Computed values

According to r2SCAN+rVV10, the reaction SnH4(g) → SnH3* + H* (dissociative adsorption; SnH3 goes to the Sn atom and H to the Ge atom) at the two atoms of one dimer (bare Ge and bare Sn) on Ge(001)-(2×1) with all other surface sites capped by H (A = 2.56 nm² per surface cell) (remark: the saddle covers only part of the step) has a d(Sn–Sn) at the TS (bond formed) of 3.54 Å, a transition-state interatomic distance of the H–Ge bond made in the reaction of 1.63 Å, a transition-state interatomic distance of the Sn–H bond broken in the reaction of 2.15 Å and a lower limit of the transition-state imaginary frequency of 155 1/cm. At the DFT (PBEsol) level, Ti_3 cluster on 1L-MoSe2 (most stable cluster geometry obtained, surface reaction not included) (remark: the same calculation in r2SCAN+rVV10 missed its lab check; rests on an intact structure that is metastable against reacting with the surface; a cluster changed between flat and heaped in this method) shows an energy per atom to break the cluster up completely into isolated adatoms on the surface of 1.49 eV, a dissociation energy for loss of one atom as an isolated adatom of 3.12 eV, a per-atom energy with the bulk metal as zero of 1.83 eV and a per-atom atomisation energy of the adsorbed cluster into gas-phase atoms, leaving the clean slab of 4.00 eV. At the DFT (r2SCAN) level, a Ga atom (with a share of the trapped electrons; neighbours O at 1.88, 1.88 and 1.90 Å; nearest metal Zn at 2.49 Å; 1.61 Å from the defect) at an O vacancy with one H 3.6 Å away (charge -1; as H on metal; the missing O was bonded to 1 Ga and 3 Zn; the metals nearest to the vacant site are Zn at 1.2 Å, Ga at 1.6 Å, Zn at 2.4 Å, Ga at 3.0 Å and Ga at 3.5 Å) in amorphous In-Ga-Zn-O (In:Ga:Zn = 1:3:2) (remark: not checked against measurements; a learned potential made the glass; metals trap two of the electrons, and in HSE06 such forms are almost never as stable as charge +1; without the cell's charged background, about 0.2 eV higher per unit of positive charge; with the core hole its sign may differ) shows a Ga 1s binding energy shift without final-state effects, relative to the Ga average in the defect-free film of -0.22 eV and an initial-state ΔBE(Ga 1s) vs. the same atom without the defect of -0.13 eV. According to HSE06 (relaxed in HSE06), interstitial hydrogen in amorphous indium gallium oxide (In:Ga = 2:1) (structure 5, 180 atoms per cell, E_F = E_C, μ = ½E(H2)) (remark: a learned potential made the glass; the activation energy is too high, to judge by measurements) has an E_f + E_m (lowest formation energy, long-range migration barrier), q = +1 of 0.11 eV. According to LAK ΔSCF on r2SCAN geometries, a Ga atom (neighbours O at 1.83, 1.85, 1.89 and 1.91 Å; nearest metal Ga at 3.04 Å; 3.76 Å from the defect) at an O vacancy (charge +2; the missing O was bonded to 1 In and 2 Ga; nearest metals In at 2.1 Å, Ga at 2.2 Å, Ga at 2.4 Å, Ga at 3.0 Å and Ga at 3.7 Å) in amorphous In-Ga-O with In:Ga = 1:2 (remark: not checked against measurements; a learned potential made the glass; includes a lasting rearrangement of the glass; without the cell's charged background, about 0.2 eV higher per unit of positive charge) has a Ga 2p core-level shift (CLS) from the mean Ga binding energy in the pristine film of 0.51 eV. According to DFT (PBEsol), AsB (F-43m) (compressed along the [110] axis, cell otherwise free to relax) has a true compressive stress at 0.8% compression of 2.50 GPa, a true compressive stress at 2% compression of 6.53 GPa, a true compressive stress at 4% compression of 13.8 GPa, a true compressive stress at 6% compression of 22.0 GPa, a true compressive stress at 8% compression of 31.1 GPa and a true compressive stress at 10% compression of 40.7 GPa. At the DFT (r2SCAN) level, a Ga atom (bonded to 4 O; 3.84 Å from the defect) (the lower in coupling of 2 such) at an O vacancy with one H 2.5 Å away (charge -1; as H on metal; the missing O was bonded to 2 Ga and 2 Zn; the metals nearest to the vacant site are Zn at 1.6 Å, Ga at 2.1 Å, Ga at 2.2 Å, Zn at 2.4 Å and Ga at 3.6 Å) in amorphous Ga-Zn oxide (Ga:Zn = 2:1) (remark: such values missed their lab check; a learned potential made the glass; metals trap two of the electrons; the sign means little, as η is near 1) shows a gallium-71 quadrupolar coupling C_Q of -10.5 MHz and an EFG tensor asymmetry of 0.99. At the DFT (r2SCAN) level, a pair of substitutional tantalum (replacing ruthenium) and interstitial carbon atoms in Ru (P63/mmc) (96-site supercell, pair separation 2.12 Å, 4 common host neighbors, C coordinated by 5 Ru) (remark: not checked against measurements) shows a binding energy E_b (positive values indicate an attractive interaction) of 0.245 eV. According to DFT (r2SCAN), bulk ZnO (P63mc) in which phosphorus occupies 6.25% of the zinc positions (impurity density 2.6×10²¹ cm⁻³) (periodic array of neutral dopants, undoped r2SCAN lattice, site symmetry m, no SOC) (remark: not checked against measurements) has an E_F − E_C (undoped host with the same number of electrons in jellium) of 1.785 eV. At the DFT (r2SCAN) level, an O atom (bonded to 3 In and 1 Zn; 3.37 Å from the defect) at an O vacancy (charge +2; the missing O was bonded to 2 In, 1 Ga and 1 Zn; nearest metals In at 1.9 Å, Ga at 2.0 Å, In at 2.6 Å, In at 2.9 Å and Zn at 3.2 Å) in amorphous In-Ga-Zn-O (In:Ga:Zn = 3:1:2) (remark: not checked against measurements; a learned potential made the glass; includes a lasting rearrangement of the glass; without the cell's charged background, about 0.2 eV higher per unit of positive charge; with the core hole its sign may differ) shows an O 1s binding energy shift without final-state effects, relative to the O average in the defect-free film of 0.33 eV and an initial-state ΔBE(O 1s) vs. the same atom without the defect of 0.05 eV. At the PBEsol ΔSCF on r2SCAN geometries level, the Au_i defect in 4H-CSi (P63mc) (4H polytype, charge +1, on the Si site with 4 C at 1.89 to 1.90 Å, atom: C with 3 Si at 1.80 to 1.82 Å and 1 Au at 2.05 Å, 2.1 Å from the defect) (remark: such values missed their lab check) shows a C 1s BE shift referenced to the same crystallographic site in the pristine host of -0.51 eV and a ΔE_B(C 1s) relative to the perfect-crystal C site average of -0.48 eV. At the rev-vdW-DF2 with HSE06 band edges level, the As_Ge defect in ordered GeSe0.25S0.75 (P-1) (ordered alloy, Wyckoff position 2i, coordination 2 S + 1 Se, d_avg = 2.47 Å, Δμ = 0 relative to the pure elements) (remark: not checked against measurements) shows an energy of defect formation with the Fermi level at the gap centre of 0.98 eV and a thermodynamically stable charge state at E_F = E_VBM + E_g/2 of 1 e. At the PBE0-D3(BJ)//ωB97X-D3(BJ) level, the gas-phase dissociative ionization e⁻ + CrO2Et2 → CrO2Et + C2H5⁺ + 2 e⁻ (remark: not checked against measurements; the double hybrid and the other functionals disagree) shows a minimum energy thermochemically required for the reaction at 0 K of 9.93 eV. According to HSE06 on r2SCAN geometries, an O atom (bonded to 2 In and 1 Ga; 3.97 Å from the defect) at interstitial H (charge +1; as a hydroxyl; nearest metals Ga at 2.2 Å, Ga at 2.4 Å, Zn at 2.5 Å, In at 3.0 Å and In at 3.0 Å) in amorphous In-Ga-Zn-O (In:Ga:Zn = 3:2:1) (remark: such values missed their lab check; a learned potential made the glass) has a ¹⁷O NMR quadrupolar coupling parameter C_Q of 5.32 MHz. According to hybrid DFT (HSE06), Si on Al's site next to a vacancy of Al in wurtzite AlN (P63mc) (charge +1, spin 3/2, about C1 symmetry, nucleus: Al with 4 N at 1.87 to 1.89 Å, 4.64 Å from the atom with the most spin) (remark: the ground state is unsure; the isotropic part lacks core polarization) has a principal ²⁷Al hyperfine coupling of smallest magnitude of -8.83 MHz, a principal ²⁷Al hyperfine coupling of second-largest magnitude of -9.60 MHz and a largest-magnitude principal component of A(²⁷Al) of -9.94 MHz. At the PBEsol on HSE06 geometries level, the Cu_Y defect in cubic O3Y2 (Ia-3) (charge +1, spin 1/2, on the Y site with 6 O at a mean 2.28 Å, about C1 symmetry, nucleus: Y with 6 O at 2.21 to 2.37 Å, 2.37 Å from the atom with the most spin) shows a N↑ − N↓ in the atom's Voronoi cell of -0.004 electrons. According to HSE06 on r2SCAN geometries, a Zn atom (bonded to 5 O at 1.95 to 2.38 Å) in amorphous In-Ga-Zn-O (In:Ga:Zn = 5:1:6) (quenched sample no. 7, free of defects) (remark: such values missed their lab check; a learned potential made the glass) has a nuclear quadrupole coupling constant C_Q of ⁶⁷Zn of -15.4 MHz. At the r2SCAN+rVV10 level, Ta at the coincidence interface of Rh(111) with two sheets of graphene (substituting on the most open Rh site, one solute atom per 0.81 nm², matched at 13:16 surface cells, rotated by 13.9°, graphene strained by -1.6% and -1.6%) (remark: not checked against measurements; an idealized interface, with no sites tried inside the graphene) shows an impurity segregation energy with respect to the substitutional position in bulk Rh (negative = attractive) of 0.46 eV. According to harmonic transition-state theory on RPBE//rev-vdW-DF2, the reaction acac* → CH3C(CH)O* + CH3CO* on Ir(100) (acac: acetylacetonate) has a log10(k_f/s⁻¹) at 200 °C of 9.7, a log10(k_f/s⁻¹) at 300 °C of 10.3, a log10(k_f/s⁻¹) at 400 °C of 10.8 and a 300 °C reverse rate constant per site at unit coverages, log10(k/s⁻¹) of 3.4. At the DFT (PBEsol) level, the band of the antisymmetric Mo-Cl stretch of Cl bonded to Mo (one mode per cell) at the reacting site after the step O-MoCl4* + AlMe3 → O-MoMeCl3* + AlMe2Cl (earlier: MoCl5 binds at O-H and loses Cl as HCl) on alpha-cristobalite SiO2 (101) surface carrying 4.9 × 10¹⁴ single silanols/cm² (in-plane cell area of 1.6 nm²) (remark: not checked against measurements; the product may have lower forms; less sure, as it couples to atoms that were held) shows a surface-normal component of the infrared intensity per cell of 0.6 km/mol. According to rev-vdW-DF2, CCCC(CF)O adsorbed on Al/Cu-terminated θ-CuAl2(101) (remark: this method missed its lab check; the surface itself rearranges) has an E_form using CH4, H2O, HF and H2 gases as references of 9.28 eV. At the DD-r2SCAN level, Mg on Hf's site next to a vacancy of O in HfZrO4 (Pc) (on the O site with 2 Hf + 1 Zr neighbours at a mean 2.11 Å, net spin 1 μB at charge +1 and 0 μB at charge 0) (remark: one charge is never the lowest (negative U)) shows a total mass-weighted distortion ΔQ (+1/0) of 2.78 amu^½ Å and a largest atom displacement on changing charge state, +1/0 of 0.18 Å. According to DFT (r2SCAN), Si_Mo at the coincidence interface of tetragonal MoSi2(110) with elemental Ru(0001) (substituting on the most compressed Mo site, one antisite atom per 1.24 nm², matched at 7:19 surface cells, rotated by 4.2°, Ru strained by 1.6% and 1.3%) (remark: not checked against measurements; an idealized interface, with no sites tried inside the Ru; a lower structure may exist; a lower, rearranged form isn't counted) has an E_seg relative to a substitutional site in bulk MoSi2 (negative if bound) of -2.99 eV. According to harmonic transition-state theory on rev-vdW-DF2, the reaction Zn(iPr-amd)(C2H5)* → Zn(iPr-amd)* + C2H5* on Cu(111) (iPr-amd: N,N'-diisopropylacetamidinate) (remark: this method missed its lab check on barriers) has a log10(k_f/s⁻¹) at 200 °C of 5.4, a log10(k_f/s⁻¹) at 300 °C of 6.6, a log10(k_f/s⁻¹) at 400 °C of 7.5, a 300 °C reverse rate constant per site at unit coverages, log10(k/s⁻¹) of 4.2 and a log₁₀ of the surface reaction probability per collision from the gas phase at 300 °C of -0.9.